Calculated properties

silicon-rich amorphous SiN:H network in which H makes up 13% of the atoms (Si52N56H16 cell), reaction Si-H + H2O → Si-OH + H2 of one molecule with one Si-H bond, at one 1.48 Å bond picked as typical, with the attacked Si bonded to 1 H, 2 N and 1 Si, and the leaving H to 1 Si by transition-state theory on r²SCAN+rVV10 (remark: not checked against measurements; the glass is a bond-switching model; no tunnelling or back reaction) → base-10 logarithm of the ZPE-inclusive rate prefactor in s⁻¹ at 25 °C 14.2, base-10 logarithm of the unimolecular rate constant in s⁻¹ for reaction of the pre-reactive complex at 400 °C 1.9, reaction rate per bond at 400 °C in equilibrium with a gas reservoir at 1 bar (log10 of the value in s⁻¹) -4.7, base-10 logarithm of the ZPE-inclusive rate prefactor in s⁻¹ at 400 °C 12.9, base-10 logarithm of the unimolecular rate constant in s⁻¹ for reaction of the pre-reactive complex at 900 °C 6.2, reaction rate per bond at 900 °C in equilibrium with a gas reservoir at 1 bar (log10 of the value in s⁻¹) -0.5
organosilicate glass (SiCOH) with CH2 as a quarter of its bridges (modelled as Si32C16O48H32), reaction Si-C + HCl → Si-Cl + H-C of one molecule with one Si-C bond, at one 1.85 Å bond picked as typical, with the attacked Si bonded to 2 O and 2 C, and the leaving C to 2 H and 2 Si at angles of 110°, 110° and 111° to the bond by transition-state theory on r²SCAN+rVV10 (remark: not checked against measurements; the glass is a bond-switching model; no tunnelling or back reaction) → base-10 logarithm of the ZPE-inclusive rate prefactor in s⁻¹ at 25 °C 11.3, base-10 logarithm of the unimolecular rate constant in s⁻¹ for reaction of the pre-reactive complex at 400 °C -3.9, reaction rate per bond at 400 °C in equilibrium with a gas reservoir at 1 bar (log10 of the value in s⁻¹) -6.7, base-10 logarithm of the ZPE-inclusive rate prefactor in s⁻¹ at 400 °C 11.4, base-10 logarithm of the unimolecular rate constant in s⁻¹ for reaction of the pre-reactive complex at 900 °C 2.6, reaction rate per bond at 900 °C in equilibrium with a gas reservoir at 1 bar (log10 of the value in s⁻¹) -1.5
fluorosilicate glass (SiOF) with 7% F (modelled as Si36F8O68), reaction Si-F + HF → Si-F + HF of one molecule with one Si-F bond, at one 1.58 Å bond picked as typical, with the attacked Si bonded to F at 1.58, O at 1.60, O at 1.61 and O at 1.61 Å, and the leaving F to 1 Si by transition-state theory on r²SCAN+rVV10 (remark: not checked against measurements; the glass is a bond-switching model; no tunnelling or back reaction) → base-10 logarithm of the ZPE-inclusive rate prefactor in s⁻¹ at 900 °C 11.8
amorphous hydrogenated silicon carbonitride (a-SiCN:H) containing 39 at.% hydrogen (Si36N22C28H54 model), reaction Si-CH3 + HBr → Si-Br + CH4 of one molecule with one Si-CH3 bond, scission of one 1.88 Å bond chosen for its low-lying transition state, with 1 N and 3 C around the attacked silicon and 3 H and 1 Si around the leaving carbon, whose other bonds lie 106°, 112° and 116° from it by transition-state theory on r²SCAN+rVV10 (remark: not checked against measurements; the glass is a bond-switching model; no tunnelling or back reaction) → base-10 logarithm of the ZPE-inclusive rate prefactor in s⁻¹ at 25 °C 13.1, base-10 logarithm of the unimolecular rate constant in s⁻¹ for reaction of the pre-reactive complex at 400 °C 8.6, reaction rate per bond at 400 °C in equilibrium with a gas reservoir at 1 bar (log10 of the value in s⁻¹) 0.6, base-10 logarithm of the ZPE-inclusive rate prefactor in s⁻¹ at 400 °C 12.6, base-10 logarithm of the unimolecular rate constant in s⁻¹ for reaction of the pre-reactive complex at 900 °C 10.1, reaction rate per bond at 900 °C in equilibrium with a gas reservoir at 1 bar (log10 of the value in s⁻¹) 2.8
non-crystalline SiO2 with 1 mol of OH per 6 mol of Si (simulation cell Si36O75H6), reaction Si-O + HF → Si-F + H-O of one molecule with one Si-O bond, one scissile bond of 1.61 Å selected for a low-lying transition state, with 4 O around the target Si and 2 Si around the leaving O, whose other bond is at 130° to it by transition-state theory on r²SCAN+rVV10 (remark: not checked against measurements; the glass is a bond-switching model; the attacked bond doesn't fully break; no tunnelling or back reaction) → base-10 logarithm of the ZPE-inclusive rate prefactor in s⁻¹ at 25 °C 13.0, base-10 logarithm of the unimolecular rate constant in s⁻¹ for reaction of the pre-reactive complex at 400 °C 5.1, reaction rate per bond at 400 °C in equilibrium with a gas reservoir at 1 bar (log10 of the value in s⁻¹) 2.1, base-10 logarithm of the ZPE-inclusive rate prefactor in s⁻¹ at 400 °C 12.3, base-10 logarithm of the unimolecular rate constant in s⁻¹ for reaction of the pre-reactive complex at 900 °C 7.9, reaction rate per bond at 900 °C in equilibrium with a gas reservoir at 1 bar (log10 of the value in s⁻¹) 3.6
amorphous Si2N2O, reaction Si-N + H2 → Si-H + H-N of one molecule with one Si-N bond, at one 1.75 Å bond picked as typical, with the attacked Si bonded to 1 O and 3 N, and the leaving N to 3 Si at angles of 119° and 132° to the bond by transition-state theory on r²SCAN+rVV10 (remark: not checked against measurements; a learned potential made the glass; other bonds change too; the highest of 2 saddles; no tunnelling or back reaction) → base-10 logarithm of the ZPE-inclusive rate prefactor in s⁻¹ at 900 °C 12.1
densified vitreous SiO2, reaction Si-O + HF → Si-F + H-O of one molecule with one Si-O bond, one scissile bond of 1.65 Å selected for a low-lying transition state, with 4 O around the target Si and 2 Si around the leaving O, whose other bond is at 123° to it by transition-state theory on r²SCAN+rVV10 (remark: not checked against measurements; the glass is a bond-switching model; no tunnelling or back reaction) → base-10 logarithm of the ZPE-inclusive rate prefactor in s⁻¹ at 25 °C 13.6, base-10 logarithm of the unimolecular rate constant in s⁻¹ for reaction of the pre-reactive complex at 400 °C 8.6, reaction rate per bond at 400 °C in equilibrium with a gas reservoir at 1 bar (log10 of the value in s⁻¹) 3.9, base-10 logarithm of the ZPE-inclusive rate prefactor in s⁻¹ at 400 °C 13.0, base-10 logarithm of the unimolecular rate constant in s⁻¹ for reaction of the pre-reactive complex at 900 °C 10.3, reaction rate per bond at 900 °C in equilibrium with a gas reservoir at 1 bar (log10 of the value in s⁻¹) 4.8
BPSG with an atomic ratio B:P:Si = 3:2:14 (modeled as Si28B6P4O75), reaction P-O + HF → P-F + H-O of one molecule with one P-O bond, one site chosen for a low-lying TS, bond length 1.56 Å, attacked P neighbors: 4 O, leaving O neighbors: 1 P + 1 Si, P–O–Si angle: 147° by transition-state theory on r²SCAN+rVV10 (remark: not checked against measurements; the glass is a bond-switching model; other bonds change too; the highest of 3 saddles; the H passes by way of another atom; a higher saddle may lie on the way; no tunnelling or back reaction) → base-10 logarithm of the ZPE-inclusive rate prefactor in s⁻¹ at 900 °C 12.5
OSG (SiCOH) with one methyl group per three Si atoms (modeled as Si30C10O55H30), reaction Si-O + HCl → Si-Cl + H-O of one molecule with one Si-O bond, one representative site, d(Si–O) = 1.62 Å, ∠Si–O–Si = 137°, attacked Si bound to 4 O, leaving O to 2 Si by transition-state theory on r²SCAN+rVV10 (remark: not checked against measurements; the glass is a bond-switching model; the highest of 2 saddles; rough, as the saddle's unstable mode wasn't resolved; a higher saddle may lie on the way; no tunnelling or back reaction) → base-10 logarithm of the ZPE-inclusive rate prefactor in s⁻¹ at 900 °C 11.9
amorphous SiOCN network in which 11% of the atoms are hydrogen (simulation cell Si40O40N18C10H14), reaction Si-C + NH3 → Si-NH2 + H-C of one molecule with one Si-C bond, single representative site, bond length 1.86 Å, nearest neighbors 2 O, 1 N and 1 C for the attacked Si and 2 H and 2 Si for the leaving C, whose other bonds lie at 109°, 110° and 112° to the breaking bond by transition-state theory on r²SCAN+rVV10 (remark: not checked against measurements; the glass is a bond-switching model; no tunnelling or back reaction) → base-10 logarithm of the ZPE-inclusive rate prefactor in s⁻¹ at 900 °C 12.4
methyl-terminated OSG (SiCOH) with Me/Si ≈ 0.67 (Si27C18O45H54 cell), reaction Si-CH3 + H2S → Si-SH + CH4 of one molecule with one Si-CH3 bond, for one representative 1.83 Å Si–C bond, attacked Si coordinated by 3 O and 1 C, leaving C by 3 H and 1 Si, at 109°, 110° and 113° to the breaking bond by transition-state theory on r²SCAN+rVV10 (remark: not checked against measurements; the glass is a bond-switching model; other bonds change too; no tunnelling or back reaction) → base-10 logarithm of the ZPE-inclusive rate prefactor in s⁻¹ at 25 °C 12.2, base-10 logarithm of the unimolecular rate constant in s⁻¹ for reaction of the pre-reactive complex at 400 °C -7.8, reaction rate per bond at 400 °C in equilibrium with a gas reservoir at 1 bar (log10 of the value in s⁻¹) -11.8, base-10 logarithm of the ZPE-inclusive rate prefactor in s⁻¹ at 400 °C 11.6, base-10 logarithm of the unimolecular rate constant in s⁻¹ for reaction of the pre-reactive complex at 900 °C 0.3, reaction rate per bond at 900 °C in equilibrium with a gas reservoir at 1 bar (log10 of the value in s⁻¹) -4.6
amorphous SiBCN network in which 8% of the atoms are hydrogen (simulation cell Si28B24N54C8H10), reaction Si-N + H2O → Si-OH + H-N of one molecule with one Si-N bond, attack at the Si of one SiN4 unit, on a typical 1.74 Å bond whose leaving N is linked to 1 B and 2 Si at 116° and 121° to it by transition-state theory on r²SCAN+rVV10 (remark: not checked against measurements; the glass is a bond-switching model; other bonds change too; the attacked bond doesn't fully break; no tunnelling or back reaction) → base-10 logarithm of the ZPE-inclusive rate prefactor in s⁻¹ at 25 °C 14.8, base-10 logarithm of the ZPE-inclusive rate prefactor in s⁻¹ at 400 °C 13.8, base-10 logarithm of the ZPE-inclusive rate prefactor in s⁻¹ at 900 °C 13.6
a-HfSiO4, reaction Si-O + H2 → Si-H + H-O of one molecule with one Si-O bond, one representative site, d(Si–O) = 1.62 Å, ∠Si–O–Si = 133°, attacked Si bound to 4 O, leaving O to 2 Si by transition-state theory on r²SCAN+rVV10 (remark: not checked against measurements; a learned potential made the glass; no tunnelling or back reaction) → base-10 logarithm of the ZPE-inclusive rate prefactor in s⁻¹ at 25 °C 10.6, base-10 logarithm of the ZPE-inclusive rate prefactor in s⁻¹ at 400 °C 10.6, base-10 logarithm of the ZPE-inclusive rate prefactor in s⁻¹ at 900 °C 10.4
amorphous SiC:H with a hydrogen content of 42 at.% (simulation cell Si40C44H60), reaction Si-CH3 + H2 → Si-H + CH4 of one molecule with one Si-CH3 bond, at one 1.88 Å bond picked for a low transition state and for a low product, with the attacked Si bonded to 2 C and 2 Si, and the leaving C to 3 H and 1 Si at angles of 108°, 109° and 114° to the bond by transition-state theory on r²SCAN+rVV10 (remark: not checked against measurements; the glass is a bond-switching model; other bonds change too; no tunnelling or back reaction) → base-10 logarithm of the ZPE-inclusive rate prefactor in s⁻¹ at 900 °C 12.5
amorphous carbon-doped silicon oxide (SiCOH) with a methyl/Si molar ratio of unity (represented by Si22C22O33H66), reaction Si-CH3 + H2 → Si-H + CH4 of one molecule with one Si-CH3 bond, for one representative 1.84 Å Si–C bond, attacked Si coordinated by 3 O and 1 C, leaving C by 3 H and 1 Si, at 111°, 111° and 111° to the breaking bond by transition-state theory on r²SCAN+rVV10 (remark: not checked against measurements; the glass is a bond-switching model; other bonds change too; no tunnelling or back reaction) → base-10 logarithm of the ZPE-inclusive rate prefactor in s⁻¹ at 25 °C 8.7, base-10 logarithm of the unimolecular rate constant in s⁻¹ for reaction of the pre-reactive complex at 400 °C -14.1, reaction rate per bond at 400 °C in equilibrium with a gas reservoir at 1 bar (log10 of the value in s⁻¹) -16.3, base-10 logarithm of the ZPE-inclusive rate prefactor in s⁻¹ at 400 °C 8.8, base-10 logarithm of the unimolecular rate constant in s⁻¹ for reaction of the pre-reactive complex at 900 °C -4.5, reaction rate per bond at 900 °C in equilibrium with a gas reservoir at 1 bar (log10 of the value in s⁻¹) -6.6
phosphosilicate glass (PSG) with P:Si = 1:8 (Si32P4O74 model), reaction Si-O + HCl → Si-Cl + H-O of one molecule with one Si-O bond, one representative site, d(Si–O) = 1.63 Å, ∠Si–O–Si = 156°, attacked Si bound to 4 O, leaving O to 2 Si by transition-state theory on r²SCAN+rVV10 (remark: not checked against measurements; the glass is a bond-switching model; the highest of 3 saddles; rough, as the saddle's unstable mode wasn't resolved; a higher saddle may lie on the way; no tunnelling or back reaction) → base-10 logarithm of the ZPE-inclusive rate prefactor in s⁻¹ at 25 °C 10.4, base-10 logarithm of the unimolecular rate constant in s⁻¹ for reaction of the pre-reactive complex at 400 °C -6.0, reaction rate per bond at 400 °C in equilibrium with a gas reservoir at 1 bar (log10 of the value in s⁻¹) -9.4, base-10 logarithm of the ZPE-inclusive rate prefactor in s⁻¹ at 400 °C 10.9, base-10 logarithm of the unimolecular rate constant in s⁻¹ for reaction of the pre-reactive complex at 900 °C 1.4, reaction rate per bond at 900 °C in equilibrium with a gas reservoir at 1 bar (log10 of the value in s⁻¹) -3.2